Calculated properties

Within DFT-LDA, perovskite-structured CaTiO3 ((001) film at +1% biaxial strain, space group P21, pseudocubic axes a ≤ b, single domain at 0 K and fixed strain) (remark: the same calculation in r2SCAN+rVV10 missed its lab check; functionals disagree on how polar it is; the cell is polar, so this may be a frozen ferroelectric's response; its symmetry isn't settled; r2SCAN+rVV10 overestimates undoped CaTiO3's permittivity) is found to have a large-signal out-of-plane permittivity over ±1 MV/cm of 115, a change in out-of-plane polarization from 0 to 1 MV/cm of 10.08 μC cm⁻² and an out-of-plane energy storage density at 1 MV/cm of 4.56 J/cm³. Within B2GP-PLYP-D3(BJ)//ωB97X-D3(BJ), the gas-phase dissociation InF3(CO) → InF3 + CO (remark: not checked against measurements) is found to have a dissociation energy at 0 K of 0.52 eV. Within ωB97M-V/SMD//B3LYP-D4, Si-N bond breaking by aqueous NH4⁺/HF2⁻ etchant in the Si nitride model cluster SiF3-NHSiH3 (3 further explicit waters, etchant at 1 mol/L, its parts already together, associative path) (remark: this method missed its lab check) is found to have an electronic energy ΔE of the prereaction complex referenced to the free reactants of -27.0 kJ mol⁻¹, a ΔE_elec of the first intermediate (adduct) vs. separated reactants of -81.3 kJ mol⁻¹, an E_el(TS2, 2 H transfers) − E_el(separated reactants) of -55.8 kJ mol⁻¹, an electronic energy of the second reaction intermediate (adduct) measured from the reactants at infinite separation of -73.1 kJ mol⁻¹, a relative electronic energy of TS3 (Si–F bond forming, separated reactants = 0) of -64.4 kJ mol⁻¹ and an electronic energy of the third intermediate (an adduct) with respect to the isolated reactants of -161.5 kJ mol⁻¹. The reaction Si-O + HF → Si-F + H-O of one molecule with one Si-O bond in amorphous organosilicate dielectric (SiCOH) with a CH2 bridge fraction of 0.25 (model composition Si32C16O48H32) (at one 1.63 Å bond picked as typical, with the attacked Si bonded to 4 O, and the leaving O to 2 Si at an angle of 128° to the bond, at the transition state) was studied in r²SCAN+rVV10 (remark: the glass is a bond-switching model), where its Bader effective charge of the Si being attacked equals 3.26 e, its QTAIM charge of the leaving O atom equals -1.56 e, its Bader charge q of the F from the incoming molecule equals -0.81 e and its transferred-H Bader charge equals 0.69 e. Within ωB97M-V/C-PCM//B3LYP-D4 with no outer waters, the formation of [In(C2H6O2)(H2O)5]³⁺ from [In(H2O)6]³⁺ and C2H6O2 in water with loss of H2O (ligand, in any protonation state: ethylene glycol) (remark: the same calculation in ωB97M-V/SMD missed its lab check) is found to have a log10 of the complex formation constant at 25 °C of -0.3. polar o-HfO2 (Pca2_1) with a cation sublattice that is 12.5% W and 6.25% vacant, the vacancies compensating the W (stress-free, one quasi-random Hf26W4O64 cell, single domain, axis 1 the long one and 3 along the polarization as counted from fluorite) was studied in GGA-PBEsol (remark: not checked against measurements; uncertain, as one strain is very soft), where its piezoelectric coefficient d33 equals -2.5 pm/V, its piezoelectric coefficient d31 equals -10.9 pm/V, its piezoelectric coefficient d32 equals -2.6 pm/V, its piezoelectric coefficient d15 equals -12.1 pm/V and its piezoelectric coefficient d24 equals 8.1 pm/V. The F–H complex (F_{i}–H_{i}) in monoclinic hafnium oxide (charge +1, spin 1/2, about C1 symmetry, nucleus: Hf with 7 O at 2.04 to 2.24 Å, 4.25 Å from the atom with the most spin) was studied in HSE (remark: the isotropic part lacks core polarization), where its smallest-magnitude principal value of the ¹⁷⁷Hf hyperfine tensor equals 8.23 MHz, its ¹⁷⁷Hf HFC principal value A_ii (second largest in magnitude) equals 8.32 MHz and its largest-magnitude principal value of the ¹⁷⁷Hf hyperfine tensor equals 16.1 MHz. one adsorbed P atom on the bare (100) surface of TiN was studied in r²SCAN+rVV10 (remark: this method missed its lab check on barriers; the program warned about an electronic state), where its adatom migration barrier for hopping in the most favourable direction equals 1.321 eV. A Zn atom (bonded to 5 O; to 4 O without the defect; 3.56 Å from the defect) at an O vacancy holding two H (charge 0; as two H on metals; the missing O was bonded to 4 In; nearest metals In at 2.1 Å, In at 2.3 Å, In at 2.3 Å, In at 2.5 Å and Zn at 3.5 Å) in InGaZnO4 in a low-density amorphous state at 5.53 g/cm³ was studied in r²SCAN (remark: not checked against measurements; a learned potential made the glass; the structure isn't a minimum in HSE06; with the core hole its sign may differ), where its initial-state chemical shift of the Zn 1s binding energy from its mean in the defect-free film equals 0.09 eV and its Zn 1s BE shift (initial state only, same atom, defective minus pristine) equals -0.31 eV. Within r²SCAN with semicore states, an O atom (bonded to 2 In, 1 Ga and 1 Zn at 1.91 to 2.25 Å) in amorphous In-Ga-Zn oxide (In:Ga:Zn = 1:3:2) (defect-free, quenched sample 5) (remark: such values missed their lab check; a learned potential made the glass) is found to have a ¹⁷O NMR quadrupolar coupling parameter C_Q of -2.82 MHz. Cu self-diffusion along the coincidence interface of Cu(111) with O-terminated α-quartz SiO2(0001) (matched at 4:1 surface cells, rotated by 0°, SiO2 strained by 2.8% and 2.8%) was studied in r²SCAN (remark: this method missed its lab check; an idealized interface), where its E_vf of Cu equals 0.25 eV and its SIA formation energy of Cu equals 0.54 eV. the reaction Mo(NH)I2* → MoI2* + NH* on Mo/N-terminated β-Mo2N(001) was studied in RPBE//rev-vdW-DF2 (remark: this method puts whole depositions too far uphill; the program warned about an electronic state), where its energy of reaction with all species adsorbed separately equals 0.17 eV. Within harmonic transition-state theory on r²SCAN+rVV10//rev-vdW-DF2, the elementary step CHC* + * → C2* + H* on Ru(10-11) (remark: the same calculation in rev-vdW-DF2 missed its lab check on barriers) is found to have a log10 of the forward rate constant in s⁻¹ at 200 °C of -0.4, a log10 of the forward rate constant in s⁻¹ at 300 °C of 2.0, a log10 of the forward rate constant in s⁻¹ at 400 °C of 3.7 and a 300 °C reverse rate constant per site at unit coverages, log10(k/s⁻¹) of 3.8. Within B2GP-PLYP-D3(BJ)//ωB97X-D3(BJ), Br⁻ formation from gaseous SiHBr2 by electron-induced ion-pair dissociation, leaving SiHBr⁺ (remark: not checked against measurements) is found to have a thermochemical threshold at 0 K of 8.32 eV. Within HSE, V_O near an interface of Hf0.5Zr0.5O2/SiO2/Si(001) (0.1 Å into the amorphous SiO2 from interface 2, the first interface of SiO2 with Hf0.5Zr0.5O2, total charge +1, reaction: H in the O vacancy → the vacancy + H on a nearby anion) (remark: one path at one site in one model; the products have a lower arrangement; not checked against measurements) is found to have a reverse barrier of 0.16 eV and an energy of reaction (final minus initial state) of 1.99 eV. Within transition-state theory on ωB97M-V//r²SCAN+rVV10 with a CCSD(T) cluster correction, the etch step (*O)2(*SiH)SiF + HF(g) + H2O(g) → (*O)2SiF2 + *SiH2 + H2O(g) (HF breaking the Si-Si dimer bond, with H2O as the proton's relay; O inserted in two of its back bonds) on (2×1)-reconstructed Si(100) carrying one H on every dimer atom (1.18 nm² cell) (remark: r2SCAN+rVV10 missed its lab check on barriers) is found to have a log10(k/s⁻¹) from the adsorbed state at 25 °C of -13.9, a log10(k/s⁻¹) from the adsorbed state at 250 °C of -3.4 and a log10(k/s⁻¹) from the adsorbed state at 600 °C of 2.0. an individual Ta atom on the (110) surface of Cu was studied in transition-state theory on RPBE with r²SCAN+rVV10's prefactor (remark: the same calculation in r2SCAN+rVV10 missed its lab check on barriers; the adatom is metastable, as it's lower once it enters or rearranges the surface; the prefactor is assumed, and may be tenfold off; only a scale, as the barrier is under 3 kT), where its per-path rate constant for adatom exchange with a surface atom at 25 °C equals 5.6e+11 s⁻¹, its per-path rate constant for adatom exchange with a surface atom at 100 °C equals 8.1e+11 s⁻¹, its per-path rate constant for adatom exchange with a surface atom at 250 °C equals 1.2e+12 s⁻¹ and its per-path rate constant for adatom exchange with a surface atom at 400 °C equals 1.5e+12 s⁻¹. Within PBE0-D3(BJ)//ωB97X-D3(BJ), the gas-phase dissociative ionization e⁻ + MgO → Mg + O⁺ + 2 e⁻ (remark: not checked against measurements) is found to have a thermochemical threshold at 0 K of 16.12 eV. The Sc–vacancy complex (Sc_{Ga}–v_{Ga}) in wurtzite gallium nitride (net spin 3 μB at charge 0 and 2 μB at charge -1) was studied in DD-r²SCAN (remark: the spin is unsure), where its ε(0/-1) − E_v equals 1.61 eV and its E_c − ε(0/-1) equals 2.08 eV. The reaction [C4H9O3P]* + Ru(tmm)(CO)3 → [C4H9O3P]Ru(tmm)(CO)2* + CO (Ru(tmm)(CO)3 = tricarbonyl(trimethylenemethane)ruthenium) at a full inhibitor layer of butylphosphonic acid (bound by BuPO3H2 → PC4H10O3* + H*; 3.8 per nm²) on clean C54-TiSi2(001) (1.57 nm² cell) was studied in r²SCAN+rVV10 (remark: the slab has a lower form), where its q_B(reacting O, TS) from Bader charge analysis equals -1.53 e, its q_B(reacting Ru, TS) from Bader charge analysis equals 0.85 e and its q_B(reacting C, TS) from Bader charge analysis equals 1.18 e. Within GGA-PBEsol, the band of the O-C stretch of CH3 bonded to O (mixed with the bend of OH bonded to Si; skeletal bend at Si bonded to C and three O; 2 modes per cell) at the reacting site after the step O-H* + Si(nPr)(OMe)3 → O-Si(nPr)(OMe)2* + MeOH on amorphous SiO2 surface with 4.1 OH groups per nm² (1.5 nm² cell) (remark: one small patch, and a learned potential made the glass; the product may have lower forms) is found to have an avg. bond length (stretching bonds) of 1.435 Å. Within a mean-field microkinetic model on RPBE//rev-vdW-DF2 (worse than guessing on published processes), thermal ALD of Al3Ta on Al-terminated Al3Ta(110) from TaCl5, then Al(CH3)3, then H2 (doses: 10 Pa for 2 s then 100 Pa for 10 s then 100 Pa for 10 s, with 5 s purges) (remark: this model missed its lab check; saturation is unsure, as dense layers rebuild the surface; no growth of Al3Ta; that may be false, as this functional puts deposition too far uphill) is found to have a net GPC (Al, 200 °C) of 0.00 atoms/nm² and a net GPC (Ta, 200 °C) of 0.00 atoms/nm². An O atom (bonded to 2 In and 2 Ga; to 2 In and 1 Ga without the defect; 3.47 Å from the defect) at an O vacancy (charge +2; the missing O was bonded to 1 Ga and 2 Zn; nearest metals Zn at 2.4 Å, Ga at 2.5 Å, Zn at 2.7 Å, Zn at 3.0 Å and Zn at 3.4 Å) in amorphous InGaZnO_x (In/Ga/Zn molar ratio 5/1/3) was studied in r²SCAN (remark: such values missed their lab check; a learned potential made the glass; includes a lasting rearrangement of the glass), where its ¹⁷O NMR quadrupolar coupling parameter C_Q equals 1.61 MHz and its electric-field-gradient (EFG) asymmetry η equals 0.55. the asymmetric Σ9 [1-10] (552)//(-1-12) tilt boundary in face-centered cubic iridium was studied in r²SCAN + Landauer transport (remark: this method missed its lab check), where its Sharvin-corrected specific resistance equals 0.602 fΩ m², its average electron reflection coefficient, incident from the (552) grain equals 54.3 %, its average electron reflection coefficient, incident from the (-1-12) grain equals 54.7 % and its Landauer–Büttiker conductance per unit area equals 0.9049 ×10¹⁵ S/m². Within r²SCAN+rVV10//rev-vdW-DF2, the dissociation of adsorbed CHOH into adsorbed CH and OH on the Al-terminated RuAl(100) surface (remark: the same calculation in rev-vdW-DF2 missed its lab check) is found to have a forward barrier E_a,fwd, referenced to the adsorbed reactant of 0.07 eV. the gas-phase ion-pair formation e⁻ + GaHF → GaH⁺ + F⁻ + e⁻ was studied in PBE0-D3(BJ)//ωB97X-D3(BJ) (remark: not checked against measurements), where its thermochemical threshold at 0 K equals 9.14 eV. AlCl3 adsorbed on W(110) was studied in detailed balance with unit sticking on optB88-vdW//rev-vdW-DF2 (remark: the same calculation in rev-vdW-DF2 missed its lab check on binding energies; some starts fell apart, so it may be short-lived), where its log10(k_des/s⁻¹) at 200 °C equals -8.8, its log10(k_des/s⁻¹) at 300 °C equals -4.5 and its log10(k_des/s⁻¹) at 400 °C equals -1.5. the gas-phase reaction TeCl(OEt) → TeCl + OEt was studied in a collision-limit estimate on r²SCAN-D4//PBE0-D3(BJ) (remark: not checked against measurements; spin-orbit coupling is treated only roughly), where its log₁₀ of the upper-bound high-pressure-limit rate coefficient in s⁻¹ at 200 °C equals -4.0, its log₁₀ of the upper-bound high-pressure-limit rate coefficient in s⁻¹ at 300 °C equals -0.1 and its log₁₀ of the upper-bound high-pressure-limit rate coefficient in s⁻¹ at 400 °C equals 2.7. self-trapped holes (a peroxide at charge +2) in amorphous In-Ga-Zn oxide (In:Ga:Zn = 3:1:2) (mean over sites at the top of the valence band) was studied in DD-PBE0 (remark: a learned potential made the glass; not checked against measurements, and a related check on crystals missed), where its E_c − ε(+2/0) equals 1.60 eV and its ε(+2/0) − E_v equals 1.36 eV. Within r²SCAN, Si3Ge (P-4m2) with a substitutional Sn concentration of 2.5×10²⁰/cm³ (0.694% of Si lattice sites) (ordered alloy, periodic array of neutral dopants, site beside 2 Si and 2 Ge, at the undoped r2SCAN lattice, site symmetry mm2) (remark: not checked against measurements; another form is close in energy, and other methods may prefer it) is found to have an eigenstrain along the c axis of 0.100 %, a relative change in lattice parameter perpendicular to c at zero stress of 0.101 %, a lattice strain Δa/a_0 normalised by the number of dopant atoms per unit volume of 4.02 Å3 and a calculated change in E_g due only to the lattice strain from the dopants of 0.007 eV. the displacement of 2 H2O from aqueous [Ni(C6H4O2)(H2O)4] by C6H4O2²⁻ to form [Ni(C6H4O2)2(H2O)2]²⁻ (ligand, in any protonation state: catecholate) was studied in r²SCAN-D4/SMD//B3LYP-D4 with 12 explicit outer waters (remark: the same calculation in ωB97M-V/SMD missed its lab check; the method's mean absolute error on like measurements is 1.9 log units), where its log10 of the complex formation constant at 25 °C equals 7.4. the aqueous cleavage of the Si-N bond of Si(NH2)3-NHCH3 (a cluster model of SiCN) by HF (3 further explicit waters, etchant at 1 mol/L, associative path) was studied in PBE0-D3(BJ)/SMD//B3LYP-D4 (remark: this method missed its lab check; ωB97M-V's Si-N barriers are far below those from measured etch rates), where its Gibbs free energy of activation ΔG‡ at 25 °C for the greatest climb from the reactants or any previously reached minimum equals 26.2 kJ mol⁻¹ and its log10 of the pseudo-first-order Eyring rate constant per bond in s⁻¹ at 25 °C and 1 mol/L etchant equals 8.2.